Calculated properties

| compound | case | method | Wiberg bond order between the central Ga and the leaving N | IAO net charge q(Ga) of the central atom [e] | IAO partial charge of the leaving nitrogen atom [e] |
|---|---|---|---|---|---|
| second transition structure along the aqueous reaction pathway for F⁻-mediated Ga–N scission in GaN modeled as a GaCl₂(H₂O)-NHGa(OH)₂(H₂O) cluster | 3 further explicit waters, etchant at 1 mol/L, a path on which the metal first binds the new group; at this point: Ga-N breaks | ωB97M-V/SMD//B3LYP-D4 | 0.07 | 1.09 | -1.00 |
| first reaction intermediate formed when the HF₂⁻ ion cleaves the Ga-N bond of Ga(OH)F(H₂O)-NHGa(OH)₂(H₂O) (a model cluster for GaN) in aqueous solution | 3 further explicit waters, etchant at 1 mol/L, a path on which the metal first binds the new group; at this point: with the bond whole and a new group other than water on the metal | ωB97M-V/SMD//B3LYP-D4 | 0.48 | 1.33 | -0.95 |